Calculated properties

r²SCAN+rVV10 gives the SrNb4O6(001) [P4/mmm]/Sr3Ti2O7(001) [I4/mmm] interface (remark: this method failed a lab check: work of separation) a work of separation per unit area of 1.25 J m⁻².
a dielectric-dependent hybrid with spin–orbit coupling predicts that Bi0.5Y0.5ScO3/AgNb0.75Ta0.25O3, pseudomorphic on SrTiO3(001) (remark: this method failed a lab check: barrier for electrons) has a conduction band offset of AgNb0.75Ta0.25O3 with respect to Bi0.5Y0.5ScO3 of -1.99 eV.
r²SCAN+rVV10 with HSE06 band edges predicts that a copper(111) [Fm-3m]/gadolinium tantalate (010) [P2/c] Schottky contact (remark: this method failed a lab check: a barrier's change between two metals on one substrate; 4f levels left out) has an n-type SBH of 1.09 eV and a p-type SBH of 4.51 eV.
r2SCAN meta-GGA gives LaV on amorphous ZrO2 (remark: a learned potential made the glass) a work function Φ of the detached electrode of 2.79 eV and a work of adhesion Wad for rigid separation of 4.01 J m⁻².
r²SCAN+rVV10 with HSE06 band edges predicts that chromium(110)/La-ended lanthanum oxyorthosilicate (010) has an n-type SBH of 2.05 eV.
r²SCAN+rVV10 gives the ruthenium dioxide (101) [P4_2/mnm]/lanthanum oxide (0001) [P-3m1] interface a minimum interfacial distance of 1.99 Å and a potential step due to the interface dipole of 1.22 eV.
r2SCAN meta-GGA predicts that the (011) surface of Y3Cu4Si4 in Immm has a work function of 3.66 eV.
r²SCAN+rVV10 with HSE06 band edges predicts that the AgLaOS(001) [P4/nmm]/tantalum(V) nitride (001) [Cmcm] heterojunction has a valence band offset of AgLaOS with respect to Ta3N5 of -0.113 eV and a conduction band offset of AgLaOS with respect to Ta3N5 of 0.0457 eV.
r2SCAN meta-GGA predicts that the (31-1) surface of TiMo5 in C2/m has an E_surf of 3.23 J m⁻².
r²SCAN+rVV10 predicts that the Cu2ZnGeTe4(001) [I-4]/boron nitride (100) [F-43m] interface has a work of separation per unit area of 1.20 J m⁻², a minimum interfacial distance of 1.92 Å and a potential step due to the interface dipole of 0.208 eV.
r²SCAN+rVV10 with HSE06 band edges predicts that F-43m GaAs(111)B on R-3m RbYS2(0001) has a valence band offset of GaAs with respect to RbYS2 of 2.09 eV and a conduction band offset of GaAs with respect to RbYS2 of 0.177 eV.
r²SCAN+rVV10 predicts that the zirconium disilicide (010) [Cmcm]/Ba3SnO(100) [Pm-3m] interface, fit 4 has a minimum interfacial distance of 2.15 Å.
a dielectric-dependent hybrid with spin–orbit coupling predicts that silver tantalate/lead titanate, pseudomorphic on PbTiO3(001) (remark: this method failed a lab check: barrier for electrons) has a conduction band offset of PbTiO3 with respect to AgTaO3 of -0.358 eV.
r²SCAN+rVV10 gives the barium calcium tungstate (001) [I4/m]/lithium orthoniobate (100) [I-43m] interface a work of separation per unit area of 1.50 J m⁻², a minimum interfacial distance of 2.09 Å and a potential step due to the interface dipole of -0.588 eV.
r2SCAN meta-GGA predicts that Re on Ge(110) has an areal energy density of the interface of 1.61 J m⁻².
r²SCAN+rVV10 predicts that the molybdenum monocarbide (10-11) [P-6m2]/lithium nitride (10-10) [P6/mmm] interface has a minimum interfacial distance of 2.02 Å and a potential step due to the interface dipole of 2.98 eV.
r²SCAN+rVV10 predicts that P-6m2 NbN(10-10) on Im-3 IrP3(100) (remark: this method failed a lab check: work of separation) has a work of separation per unit area of 1.25 J m⁻².
r²SCAN+rVV10 gives the tantalum dioxide (110) [P4_2/mnm]/Cu6Sn5(001) [C2/c] interface a work of separation per unit area of 1.05 J m⁻², a minimum interfacial distance of 2.00 Å and a Φ(TaO2) − Φ(Cu6Sn5) of 0.00566 eV.
r²SCAN+rVV10 gives the aluminum arsenide (110) [F-43m]/LaOS(111) [Cmce] interface a work of separation per unit area of 0.492 J m⁻², a minimum interfacial distance of 2.31 Å and a potential step due to the interface dipole of 1.05 eV.
r²SCAN+rVV10 with HSE06 band edges gives the barium zinc oxysulfide (001) [Cmcm]/AgCd2GaS4(010) [Pmn2_1] heterojunction a valence band offset of BaZnOS with respect to AgCd2GaS4 of 1.45 eV and a conduction band offset of BaZnOS with respect to AgCd2GaS4 of 2.60 eV.
r²SCAN+rVV10 predicts that the gold(111) [Fm-3m]/Ba2ZnO3(010) [C2/c] interface has a minimum interfacial distance of 3.04 Å and a potential step due to the interface dipole of 2.54 eV.
r²SCAN+rVV10 predicts that the niobium nitride (100) [Fm-3m]/titanium digermanide (111) [Fddd] interface has a work of separation per unit area of 1.28 J m⁻², a minimum interfacial distance of 2.62 Å and a Φ(NbN) − Φ(TiGe2) of -1.28 eV.
r2SCAN meta-GGA predicts that the (30-32) surface of ZrRhGa in P-62m has a work function of 4.08 eV.
r²SCAN+rVV10 predicts that monolayer Bi2Te3 on Ti(0001) (remark: the sheet didn't stay whole) has a work of adhesion W_adh for rigid separation of 2.80 J m⁻², an interfacial spacing of 2.26 Å, a WF of the contact of 4.65 eV and a vacuum-level shift ΔE_vac upon sheet adsorption of -0.353 eV.